VPd6Sn (P4/mmm) / DFT-r2SCAN / density ρ: 10.96 g/cm³ / formation energy with respect to competing phases: 3 meV per atom / energy of cohesion: 4.45 eV/atom / DOS at the Fermi level: 0.39 per eV per atom